Crystal & System & Theory & Remark & E$_{B}$(F 1s) (adsorbate-free surface E$_{vac}$ = 0, calibrated to one experimental line) [eV] \\
\hline
fluorinated anatase TiO2(101), with 5.2 terminal F and 5.2 bridging F per nm² & surface F atom (bonded to Ti, and to Hf of the adsorbate; level with the adsorbate-free surface's top heavy atom) beside intact adsorbed HfCl4, coverage 0.86 per nm² & r2SCAN ΔSCF on r2SCAN+rVV10 geometries & its lab check passed, but had no case like this & 691.46 \\
clean (001)-oriented monoclinic HfO$_{2}$ surface & F atom (bonded to Mo, and to 2 Hf of the surface) of intact adsorbed MoF6, adsorbate coverage of 0.95 per nm² & PBEsol ΔSCF on r2SCAN+rVV10 geometries & its lab check passed, but had no case like this; the surface is metastable, as it has a lower form; partly dissociated, with a bond stretched by over 18%; at best metastable, as a reacted form is lower; a bond of the surface opens & 690.97 \\
Si(100)-(2×1), with one F on each dimer atom & surface F atom (bonded to Zr of the adsorbate; 2.6 Å above the adsorbate-free surface's top heavy atom; one of 2 alike) beside reacted Zr(NMe2)4 (split into C4H12F2N2Zr (with F2 from the slab, with no bond to the surface) and 2 × C2H6N (on Si)), coverage 0.85 per nm² & PBEsol ΔSCF on r2SCAN+rVV10 geometries & its lab check passed, but had no case like this; other products may be lower & 689.74 \\
(OH + H)/Ge(100)-(2×1) (one pair per dimer, all OH on one side of the row) & F atom (bonded to Ge of the surface; F-surface Ge 1.80 Å) of reacted ClF3 (split into ClF (with no bond to the surface) and 2 × F (on Ge)), adsorbate coverage of 0.78 per nm² & r2SCAN ΔSCF on r2SCAN+rVV10 geometries & other products may be lower & 689.35 \\
hydroxylated hexagonal La2O3(0001), with 10.0 OH per nm² & F atom (bonded to 3 La of the surface) of reacted F2 (split into 2 × F (on La)), coverage 0.83 per nm² & PBEsol ΔSCF on r2SCAN+rVV10 geometries & its lab check passed, but had no case like this; one of several forms of this termination; the surface is metastable, as it has a lower form; other products may be lower; a little less sure, as it converged slowly & 687.49 \\
β-Si3N4(0001) with 6.0 OH and 6.0 NH per nm² & F atom (bonded to W; one of 5 alike) of intact adsorbed WF6, coverage 0.67 per nm² & r2SCAN ΔSCF on r2SCAN+rVV10 geometries & its lab check passed, but had no case like this; the surface is metastable, as it has a lower form; a bond of the surface opens; less sure, as electrons probably drifted into a level that the hole pulls down & 690.77 \\
pristine GaN(10$\bar{1}$0) & F atom (bonded to W, and to Ga of the surface; F-W 2.07 Å, F-surface Ga 1.98 Å) of intact adsorbed WF6, adsorbate coverage of 1.01 per nm² & HSE06 ΔSCF on r2SCAN+rVV10 geometries & its lab check passed, but had no case like this; partly dissociated, with a bond stretched by over 18% & 690.50 \\
hydroxylated bixbyite In$_{2}$O$_{3}$(111) substrate with 3.4 × 10¹⁴ bridging OH groups/cm² & F atom (in F5W; bonded to W; F-W 1.89 Å) of the adsorbed product of the step O-H* + WF6 → O-WF5* + HF, adsorbate coverage of 0.56 per nm² & HSE06 ΔSCF on r2SCAN+rVV10 geometries & its lab check passed, but had no case like this; the product may have lower forms; less sure, as electrons probably drifted into a level that the hole pulls down & 689.67 \\
pristine In$_{0.5}$Ga$_{0.5}$As(110) & F atom (in F2N; bonded to N; one of 2 alike) of reacted NF3 (split into F2N (on As) and F (on Ga and In)), adsorbate coverage of 0.69 per nm² & r2SCAN ΔSCF on r2SCAN+rVV10 geometries & its lab check passed, but had no case like this; the alloy is an ordered stand-in; other products may be lower; less sure, as electrons probably drifted into a level that the hole pulls down & 690.46 \\
AlN(0001) with 3/4 ML of F (1 ML = one per top-layer Al atom) & surface F atom (bonded to Al; level with the adsorbate-free surface's top heavy atom; one of 5 alike) beside intact adsorbed AlCl3, adsorbate coverage of 1.00 per nm² & PBEsol ΔSCF on r2SCAN+rVV10 geometries & its lab check passed, but had no case like this; the slab has an unscreened polarization field; partly dissociated, with a bond stretched by over 18%; the slab's own field lowers the top's lines by roughly 0.55 eV against the substrate's; at best metastable, as a reacted form is lower; a bond of the surface opens & 690.17 \\
Si$_{0.5}$Ge$_{0.5}$(100) slab with one Si-bound OH and one Ge-bound H per dimer, alternating between the two sides of the row & F atom (in F6Mo; bonded to Mo; accepting an H bond from O; one of 5 alike) of reacted MoF6 (split into F5Mo (on Ge) and F (on Si)), adsorbate coverage of 0.82 per nm² & r2SCAN ΔSCF on r2SCAN+rVV10 geometries & its lab check passed, but had no case like this; one random arrangement of the alloy; other products may be lower; less sure, as electrons probably drifted into a level that the hole pulls down & 688.88 \\